Crystal; Space group; System; Functional; Computed energy band gap [eV]
Al4Ir2CoNi; C2/m; -; PBEsol; 0.0
Ti5MoCu2; I4/mmm; (100) surface, 4.4 Å film; HSE06; 0.0